Si(100)-(2×1) with every dimer capped by one OH and one H, the OH groups aligned on one side of the row, Si atom (bonded to 2 F, and to O of the surface) of intact adsorbed SiF2, coverage 0.85 per nm² / HSE06 ΔSCF on r²SCAN+rVV10 geometries (remark: its lab check passed, but had no case like this; the surface is metastable, as it has a lower form; at best metastable, as a reacted form is lower) / Si 2p3/2 core-level binding energy (CLBE, from the surface's pre-adsorption vacuum level, aligned to one measured peak): 106.72 eV / Si 2p3/2 binding energy shift relative to the substrate peak: 3.03 eV